DFT results

HfTa3Mn8 (space group No. 156) by r2SCAN + spin-orbit coupling => MAE per unit volume 1.15 MJ/m³, E_MCA 0.16 meV per magnetic atom, anisotropy field 8.2 T, hardness parameter κ 3.42, theoretical limit of the magnetic energy product (BH)_max 25 kJ/m³
RbKCrO3 (space group P-1) by r2SCAN + spin-orbit coupling => MAE per unit volume 0.024 MJ/m³
V3RuIr2 (space group No. 123) by r2SCAN + spin-orbit coupling => MAE per unit volume 0.44 MJ/m³, E_MCA 0.11 meV per magnetic atom
LaCo2SbN (space group No. 63) by r2SCAN + spin-orbit coupling => MAE per unit volume 0.17 MJ/m³, E_MCA 0.043 meV per magnetic atom
Cs3VCl6·4H2O (space group No. 71) by r2SCAN + spin-orbit coupling => MAE per unit volume 0.00 MJ/m³, E_MCA 0.00 meV per magnetic atom
ScMnRuAl (space group No. 216) by r2SCAN + spin-orbit coupling => MAE per unit volume 0.045 MJ/m³, E_MCA 0.017 meV per magnetic atom
CoRh9Ir2 (space group P4/mmm) by r2SCAN + spin-orbit coupling => MAE per unit volume 1.15 MJ/m³, E_MCA 1.2 meV per magnetic atom
hcp Fe by r2SCAN + spin-orbit coupling => MAE per unit volume -1.74 MJ/m³, E_MCA -0.13 meV per magnetic atom; vs experiment: Fe (Im-3m): magnetic anisotropy constant = 0.0472 MJ/m³ (300 K)
MgTi2Se4 (space group No. 12) by r2SCAN + spin-orbit coupling => MAE per unit volume 0.34 MJ/m³, E_MCA 0.16 meV per magnetic atom
Ta2Mn3Ir (space group No. 166) by r2SCAN + spin-orbit coupling => MAE per unit volume 0.24 MJ/m³, E_MCA 0.044 meV per magnetic atom
Ti3VCo2 (space group P4/mmm) by r2SCAN + spin-orbit coupling => MAE per unit volume -0.16 MJ/m³, E_MCA -0.027 meV per magnetic atom
Sr6InCr(BO3)6 (space group No. 148) by r2SCAN + spin-orbit coupling => MAE per unit volume 0.0002 MJ/m³, E_MCA 0.0005 meV per magnetic atom
CoNi3Pd4 (space group No. 12) by r2SCAN + spin-orbit coupling => MAE per unit volume 0.21 MJ/m³, E_MCA 0.035 meV per magnetic atom, anisotropy field 0.78 T
MnSeO4 (space group Pnma) by r2SCAN + spin-orbit coupling => MAE per unit volume 0.0007 MJ/m³, E_MCA 0.0004 meV per magnetic atom
Ni4Pd2Pt (space group Cmmm) by r2SCAN + spin-orbit coupling => MAE per unit volume 0.0062 MJ/m³, E_MCA 0.0009 meV per magnetic atom
TiMnRh4Zn2 (space group No. 123) by r2SCAN + spin-orbit coupling => MAE per unit volume 0.85 MJ/m³, E_MCA 0.58 meV per magnetic atom